1. orthorhombic RbCa2TaO5 [Immm]: DFT-PBEsol (remark: without LO-TO splitting) maximum zone-center phonon frequency (no LO-TO splitting) 725 1/cm
2. trigonal Mg4CdZnO6 [P-3m1]: PET-OMat-S (machine-learned potential) isotropic shear modulus μ (Hill approximation) 74.04 GPa, Young's modulus E in the Hill approximation 189.6 GPa, elastic stiffness constant C11 261.1 GPa, elastic stiffness constant C12 91.19 GPa, elastic stiffness constant C13 75.14 GPa, elastic stiffness constant C33 291.1 GPa
3. orthorhombic carborundum [Imm2], pressure: 10 GPa: GW (G0W0@HSE06) calculated band gap 1.4 eV [lab value: SiC (3C) at ambient pressure: band gap 2.3 eV (indirect; same value listed for 0 K and room temperature)]
4. MgZnSeTe [R3m]: PBEsol+D3(BJ) volume 26 Å^3/atom
5. rhombohedral Na2PbSe2O8 [R-3m]: DFT-PBEsol bulk modulus B 46 GPa
6. cubic Cs2RbPF6 [Fm-3m]: DFT (LDA) harmonic mean of the directional hole effective masses 1.278 m0, isotropic shear modulus μ (Hill approximation) 15.55 GPa, Young's modulus E in the Hill approximation 42.60 GPa, elastic stiffness constant C11 106.1 GPa, elastic stiffness constant C12 28.80 GPa
7. NbSiSe [P4/nmm]: DFT (LDA) density of states N(E) averaged over approximately EF ± 0.4 eV 0.457 states/eV per atom
8. rhombohedral ordered Mg0.5Cd0.25Zn0.25S [R3m]: GW (G0W0@HSE06) calculated smallest valence-to-conduction band gap at the same k-point 2.780 eV
9. rhombohedral ordered In0.375Al0.625P0.75Sb0.25 [R3m]: DFT-r2SCAN (remark: doubtful) κl,avg (300 K) 14.55 W/(m·K), lattice thermal conductivity perpendicular to the c axis at 300 K 19.21 W/(m·K), c-axis lattice thermal conductivity at 300 K 5.209 W/(m·K), Tr(κL)/3 at 300 K with zero isotopic mass variance 14.61 W/(m·K)
10. tetragonal Cr2PtAu5 [I4/mmm]: DFT (LDA) calculated band gap 0.0 eV
11. Ga2Se2S [Cm]: MACE-MPA-0+D3(BJ) (machine-learned potential) lowest ω_opt(Γ) (< 0 if imaginary) 27.88 1/cm
12. monoclinic ordered BaYAgSTe1.5Se0.5 [Cm]: DFT-PBEsol harmonic mean of the directional hole effective masses 0.308 m0, isotropic shear modulus μ (Hill approximation) 28.77 GPa, Young's modulus E in the Hill approximation 72.17 GPa, ω_max(Γ) of the simulation cell 247.8 1/cm, excess enthalpy over a mechanical mixture of Cmcm BaYAgSSe2 and Cmcm BaYAgSTe2 3.811 meV per atom, Hill-averaged Poisson ratio 0.254
13. tetragonal Cs2SrMnI2Br4 [I4/mmm]: MACE-MPA-0 (machine-learned potential) (remark: without LO-TO splitting) maximum zone-center phonon frequency (no LO-TO splitting) 159 1/cm
14. orthorhombic GaAlSe3 [Cmc21]: rVV10 volume 24 Å^3/atom
15. rhombohedral LaH2I [R-3m]: rVV10 elastic stiffness constant C13 11.03 GPa, elastic stiffness constant C33 46.65 GPa, elastic stiffness constant C44 10.32 GPa, Hill-averaged Poisson ratio 0.255
16. tetragonal CeMnSi [P4/nmm]: SOGGA11 volume 19 Å^3/atom
17. tetragonal ZrTiAg [P4/nmm]: DFT-HSE06 lowest ω_opt(Γ) (< 0 if imaginary) 79.67 1/cm
18. trigonal SnCd2SSe2 [P3m1]: DFT-r2SCAN (remark: doubtful: the gap is so narrow that the bands may be crossed or inverted) calculated smallest valence-to-conduction band gap at the same k-point 0.962 eV
19. CdCN2 [R-3m]: DFT-PBEsol calculated band gap 2.3 eV
20. rhombohedral Sr2AsBr [R-3m], ε_biax = +3.6% in the (0001) plane, all other strains zero: DFT-r2SCAN mean nearest-neighbor separation 3.217 angstrom, smallest first-neighbour distance of strontium 3.132 angstrom, maximum first-shell bond length around strontium 3.473 angstrom
21. tetragonal Zr2Cu3 [P4/nmm]: DFT-PBEsol (remark: without LO-TO splitting) maximum zone-center phonon frequency (no LO-TO splitting) 236 1/cm
22. rhombohedral WAg5 [R32]: DFT-PBEsol electrical resistivity at 300 K 78 micro-ohm cm
23. monoclinic SiSeH2 [Cm]: AFQMC cohesive energy (E_coh) 2.983 eV atom⁻¹
24. MgLu2Ag [Fm-3m]: DFT-PBEsol formation energy from the elements -0.1 eV atom⁻¹
25. cubic ZrMoZn4 [F-43m], (111) biaxial strain, ε = +0.5%: DFT (LDA) density of states N(E) averaged over approximately EF ± 0.2 eV 0.478 states/eV per atom, ΔE vs. the undeformed cell 0.740 meV per atom, direction-averaged in-plane stress σip (positive for tension) 1.514 GPa
26. rhombohedral ordered Sc0.25Ga0.5Al0.25N [R-3m]: DFT-HSE06 calculated band gap 2.7 eV
27. orthorhombic SnHfSi2O8 [Cmmm]: DFT-PBEsol ε(0) 17
28. orthorhombic Ti2N2O [Fmmm]: DFT-r2SCAN theoretical density 3.295 g/cm3, mean nearest-neighbor separation 1.884 angstrom, average nearest-neighbor distance around Ti (CN = 5) 1.962 angstrom
29. monoclinic InAl2P2Sb [Cm]: DFT-PBEsol (remark: without LO-TO splitting) maximum zone-center phonon frequency (no LO-TO splitting) 432 1/cm
30. Zn6GeO8 [Fm-3m]: MACE-MPA-0 (machine-learned potential) volume 11 Å^3/atom
31. orthorhombic CaSn2Se3 [Immm], +1.5% [001]/[010] shear strain: DFT-PBEsol (remark: doubtful) ε(0) 95
32. B19 TiAu martensite, ε_biax = -3% in the (100) plane, all other strains zero: AM05+SOC magnetization M 0.2 μ_B/atom